Computed values

Bi2S3O12 (C2/c), point defect Ge(Bi), 1/4 substitution
functional: DD-r²SCANH
remark: doubtful: differences from other cells or methods may come from unequal k-meshes, smearings or other settings
largest on-site spin moment: 0.240 μB

filled skutterudite Co4SnSb12, neutral point defect v(Co), vs. pure elements, 34 atoms/cell
functional: PBEsol
remark: doubtful
E_f: 1.62 eV

Ba3PtAs4 (C2/m), point defect Au(Pt), 1/5 substitution
functional: r2SCAN
remark: doubtful
energy of substitution: 0.83 eV

Zr4GaSnN2 (P-6m2), neutral point defect Ga(Zr) (site 1 of 2), vs. pure elements, 32 atoms/cell
functional: MACE-MPA-0 (machine-learned potential)
E_f: 3.08 eV

BaAg2Ge2 (I4/mmm), (100) slab, 6.8-Å-thick slab
functional: HSE06
density of states within about 0.2 eV of the Fermi energy: 0.336 states/eV per atom

RbTe (Pbam), point defect Ca(Rb), 1/16 substitution
functional: HSE06
remark: doubtful: the cells may be in different spin or electronic states, so their differences needn't come from the stated change
calculated largest gap near EF: 0.803 eV

PtPd3Te8 (C2/m)
functional: OFR2
density of states within about 0.4 eV of the Fermi energy: 0.465 states/eV per atom

Fe5CoGe6 (P2/m), point defect Si(Ge) (next to 2 Co and 4 Fe), 1/12 substitution
functional: r2SCAN
remark: doubtful
density of states within about 0.4 eV of the Fermi energy: 0.563 states/eV per atom
spin polarization near the Fermi level: -9.27 %
net spin magnetization integrated over the cell: 16.97 μB
largest on-site spin moment: 2.307 μB